Formula	Symmetry	Method	Result	experiment
Al₂Ti₄CO	Pmma	r²SCAN	mass per unit volume 4.27 g/cc; energy above the lowest-energy combination of other phases 8 meV atom⁻¹; cohesive energy 5.77 eV atom⁻¹; N(EF) 0.46 per eV per atom	-
W₂GeAs₃	P4̄m2	r²SCAN	mass per unit volume 10.90 g/cc; energy above the lowest-energy combination of other phases 418 meV atom⁻¹; cohesive energy 4.40 eV atom⁻¹; N(EF) 0.53 per eV per atom	-
IrFe₅	P3̄m1	r²SCAN	mass per unit volume 10.55 g/cc; energy above the lowest-energy combination of other phases 1 meV atom⁻¹; cohesive energy 5.19 eV atom⁻¹; N(EF) 0.53 per eV per atom	-
Mo₂Cu₃O₉	P1̄	r2SCAN+U	mass per unit volume 4.66 g/cc; energy above the lowest-energy combination of other phases 5 meV atom⁻¹	-
BeCd₄Te₅	I4̄	r²SCAN	mass per unit volume 5.65 g/cc; energy above the lowest-energy combination of other phases 14 meV atom⁻¹; cohesive energy 2.48 eV atom⁻¹	-
Pd₄PrSb₂	P4₂/mnm	r²SCAN	mass per unit volume 9.74 g/cc; energy above the lowest-energy combination of other phases 14 meV atom⁻¹; N(EF) 0.45 per eV per atom	-
L12 ScPt3	Pm-3m	revTPSS	mass per unit volume 16.92 g/cc; N(EF) 0.73 per eV per atom	-
GaZn₃Li	Cmcm	r²SCAN	mass per unit volume 6.02 g/cc; energy above the lowest-energy combination of other phases 51 meV atom⁻¹; cohesive energy 1.89 eV atom⁻¹; N(EF) 0.18 per eV per atom	-
Ag₂Ba₃Li₃	Cmcm	r2SCAN+rVV10	mass per unit volume 4.10 g/cc; energy above the lowest-energy combination of other phases 17 meV atom⁻¹; cohesive energy 2.34 eV atom⁻¹; N(EF) 0.66 per eV per atom	-
ScCa₂O₃	Immm	vdW-DF-cx	mass per unit volume 3.85 g/cc; energy above the lowest-energy combination of other phases 56 meV atom⁻¹; N(EF) 0.27 per eV per atom	-
MnNiSi	Pnma	r²SCAN	mass per unit volume 6.56 g/cc; energy above the lowest-energy combination of other phases -70 meV atom⁻¹; cohesive energy 4.71 eV atom⁻¹; N(EF) 0.24 per eV per atom	-
TcReTi₂	Fm3̄m	r²SCAN	mass per unit volume 10.61 g/cc; energy above the lowest-energy combination of other phases 27 meV atom⁻¹; cohesive energy 6.27 eV atom⁻¹; N(EF) 0.71 per eV per atom	-
LiCr2Mo3O12	P-1	r2SCAN+U	mass per unit volume 3.99 g/cc; energy above the lowest-energy combination of other phases 52 meV atom⁻¹	-
AlAgSeS	Cc	r2SCAN+rVV10	mass per unit volume 4.53 g/cc; energy above the lowest-energy combination of other phases 3 meV atom⁻¹; cohesive energy 3.98 eV atom⁻¹	-
Al₆Ca₄O₁₃	I4̄3m	r2SCAN+rVV10	mass per unit volume 2.61 g/cc; energy above the lowest-energy combination of other phases 71 meV atom⁻¹; cohesive energy 6.28 eV atom⁻¹	density = 2.5 g/cm³ (sodalite type, single crystal, directly measured density)
Sc4CoNi2	I4/mmm	revTPSS	mass per unit volume 5.08 g/cc; N(EF) 0.81 per eV per atom	-
SnPtPr	P6̄2m	r²SCAN	mass per unit volume 10.77 g/cc; energy above the lowest-energy combination of other phases -99 meV atom⁻¹; N(EF) 0.29 per eV per atom	-
TlTi₅	R32	r²SCAN	mass per unit volume 6.81 g/cc; energy above the lowest-energy combination of other phases 73 meV atom⁻¹; cohesive energy 4.23 eV atom⁻¹; N(EF) 0.55 per eV per atom	-
ZrSrNaSbO₆	F4̄3m	r²SCAN	mass per unit volume 5.30 g/cc; energy above the lowest-energy combination of other phases 10 meV atom⁻¹; cohesive energy 5.48 eV atom⁻¹	-
Co₂BiBP₂O₁₀	P2₁/m	r2SCAN+U	mass per unit volume 5.31 g/cc; energy above the lowest-energy combination of other phases -7 meV atom⁻¹	Co2BiBP2O10 (phase not stated): density = 5.319 g/cm³ (single crystal, calculated from X-ray cell)
SrMgMnP₂O₈	P1̄	r2SCAN+U	mass per unit volume 3.77 g/cc; energy above the lowest-energy combination of other phases 15 meV atom⁻¹	-
Nb2FeCo3	P63/mmc	r²SCAN	mass per unit volume 8.82 g/cc; energy above the lowest-energy combination of other phases 86 meV atom⁻¹; cohesive energy 5.36 eV atom⁻¹; N(EF) 1.11 per eV per atom	-
Ni₃As₂	P4̄m2	r²SCAN	mass per unit volume 7.91 g/cc; energy above the lowest-energy combination of other phases 135 meV atom⁻¹; cohesive energy 4.10 eV atom⁻¹; N(EF) 0.78 per eV per atom	Ni3As2 (tetragonal): density = 7.86 g/cm³ (273 K)
FeCo5	Cmmm	r²SCAN	mass per unit volume 8.83 g/cc; energy above the lowest-energy combination of other phases 59 meV atom⁻¹; cohesive energy 4.73 eV atom⁻¹; N(EF) 0.57 per eV per atom	-
SbSeS₅	P1	r2SCAN+rVV10	mass per unit volume 3.03 g/cc; energy above the lowest-energy combination of other phases 106 meV atom⁻¹; cohesive energy 2.99 eV atom⁻¹	-
BaLu2Te4	Pnma	r²SCAN	mass per unit volume 6.85 g/cc; energy above the lowest-energy combination of other phases -34 meV atom⁻¹; cohesive energy 4.58 eV atom⁻¹	-
AlTcTi₂	Fm3̄m	r²SCAN	mass per unit volume 5.97 g/cc; energy above the lowest-energy combination of other phases 58 meV atom⁻¹; cohesive energy 5.32 eV atom⁻¹; N(EF) 0.35 per eV per atom	-
ZrNa₂N₂	P3̄m1	rev-vdW-DF2	mass per unit volume 3.22 g/cc; energy above the lowest-energy combination of other phases 138 meV atom⁻¹; N(EF) 0.24 per eV per atom	-
InTm₃C	Pm3̄m	r²SCAN	mass per unit volume 9.45 g/cc; energy above the lowest-energy combination of other phases -168 meV atom⁻¹; N(EF) 0.07 per eV per atom	-
Ag₂BaGeTe₄	I222	r2SCAN+rVV10	mass per unit volume 6.08 g/cc; energy above the lowest-energy combination of other phases 18 meV atom⁻¹; cohesive energy 3.42 eV atom⁻¹; N(EF) 0.05 per eV per atom	-
AuAlTe2	I-42d	r2SCAN+rVV10	mass per unit volume 6.73 g/cc; energy above the lowest-energy combination of other phases 47 meV atom⁻¹; cohesive energy 3.44 eV atom⁻¹	-
ordered Mg₀.₈Zn₀.₂Se	Cmc2₁	r²SCAN	mass per unit volume 3.63 g/cc; energy above the lowest-energy combination of other phases 7 meV atom⁻¹; cohesive energy 3.44 eV atom⁻¹	-